DFT results

Bi-doped InAs (F-43m, 2.8×10²⁰ cm⁻³, 1.56% of As sites substituted) (ordered neutral dopants, r2SCAN+rVV10 lattice parameters of the pristine host, spin-orbit coupling neglected) was studied in r²SCAN (remark: the same calculation in HSE06 missed its lab check), where its calculated ΔEg on doping (host-like band edges) equals -0.027 eV.

Within r²SCAN, gallium-doped Si3Ge (P-4m2) with [Ga_Si] = 1.5×10²¹ cm⁻³ (4.17% of that sublattice) (ordered alloy, periodic array of neutral dopants, site beside 2 Si and 2 Ge, at the undoped r2SCAN lattice, site symmetry mm2, no spin-orbit coupling) (remark: the same calculation in HSE06 missed its lab check; another form is close in energy, and other methods may prefer it) is found to have a calculated ΔEg on doping (host-like band edges) of -0.092 eV.

Within TASK on r2SCAN geometries, β-Ga2O3 (space group C2/m) doped with 6.3×10²⁰ cm⁻³ Sc substituting for 1.67% of the Ga (r2SCAN cell dimensions of the dopant-free crystal, periodic neutral dopants on 6-coordinate sites with O ligands, spin-orbit effects excluded) (remark: the same calculation in HSE06 missed its lab check) is found to have a calculated ΔEg on doping (host-like band edges) of 0.065 eV.

GaN (P63mc) with S on 2.78% of the N sites (1.2×10²¹ cm⁻³) (periodic array of neutral dopants, at the undoped r2SCAN lattice, no spin-orbit coupling) was studied in TASK on r2SCAN geometries (remark: the same calculation in HSE06 missed its lab check), where its calculated ΔEg on doping (host-like band edges) equals 0.000 eV.

Si3Ge (P-4m2) with In on 6.25% of the Ge sites (7.5×10²⁰ cm⁻³) (ordered alloy, periodic array of neutral dopants, at the undoped r2SCAN lattice, no spin-orbit coupling) was studied in HSE06 on r2SCAN geometries (remark: this method missed its lab check), where its calculated ΔEg on doping (host-like band edges) equals -0.142 eV.

β-Ga2O3 (C2/m) with B on 8.33% of the Ga sites (3.2×10²¹ cm⁻³) (periodic array of neutral dopants, site beside 4 O, at the undoped r2SCAN lattice, no spin-orbit coupling) was studied in TASK on r2SCAN geometries (remark: the same calculation in HSE06 missed its lab check; other states lie between the host-like edges), where its calculated ΔEg on doping (host-like band edges) equals 0.172 eV.

Within LAK on r2SCAN geometries, hexagonal SiC (4H, P6₃mc) with 1.0×10²¹ P atoms/cm³ occupying 2.08% of the C positions (charge-neutral periodic doping, hexagonal site bonded to 4 silicon atoms, cell fixed to the undoped r2SCAN lattice, dopant site symmetry 3m, no spin-orbit interaction) (remark: the same calculation in HSE06 missed its lab check; another form is close in energy, and other methods may prefer it) is found to have a calculated ΔEg on doping (host-like band edges) of -0.115 eV.

Within LAK on r2SCAN geometries, InGaZnO4 (R3m) with Lu on 25% of the Ga sites (3.1×10²¹ cm⁻³) (crystal with Ga and Zn in separate layers, periodic array of neutral dopants, at the undoped r2SCAN lattice, no spin-orbit coupling) (remark: the same calculation in HSE06 missed its lab check) is found to have a calculated ΔEg on doping (host-like band edges) of 0.171 eV.

the 2H polytype of WS2 (P63/mmc) with niobium replacing 12.5% of the tungsten (2.3×10²¹ dopant atoms per cm³) (non-SOC calculation, bulk layered phase, ordered array of charge-neutral dopants, undoped lattice constants from r2SCAN+rVV10) was studied in TASK on r2SCAN+rVV10 geometries (remark: the same calculation in HSE06 missed its lab check), where its calculated ΔEg on doping (host-like band edges) equals -0.151 eV.

Al-doped SiGe (F-43m, 2.2×10²⁰ cm⁻³, 0.926% of Ge sites substituted) (ordered alloy phase, periodic dopants in the neutral charge state, undoped r2SCAN lattice vectors, spin-orbit effects omitted) was studied in TASK on r2SCAN geometries (remark: the same calculation in HSE06 missed its lab check), where its calculated ΔEg on doping (host-like band edges) equals -0.026 eV.

Si (Fd-3m) with Bi on 0.781% of the Si sites (3.9×10²⁰ cm⁻³) (periodic array of neutral dopants, at the undoped r2SCAN lattice, no spin-orbit coupling) was studied in r²SCAN (remark: the same calculation in HSE06 missed its lab check), where its calculated ΔEg on doping (host-like band edges) equals -0.031 eV.

Within TASK on r2SCAN geometries, SiGe (F-43m) with P on 3.7% of the Si sites (8.7×10²⁰ cm⁻³) (ordered alloy, periodic array of neutral dopants, at the undoped r2SCAN lattice, no spin-orbit coupling) (remark: the same calculation in HSE06 missed its lab check) is found to have a calculated ΔEg on doping (host-like band edges) of -0.010 eV.